Ti5VFe4 (space group P4/mmm, No. 123) was studied in r2SCAN, where its magnetic moment equals 0.00 μB/atom.
Within r2SCAN, Sc2ZrAg (space group Fm-3m) is found to have a density of 5.55 g/cm³, an energy above competing phases of 203 meV/atom, a cohesive energy of 4.10 eV/atom and a states at Fermi level of 0.52 per eV per atom.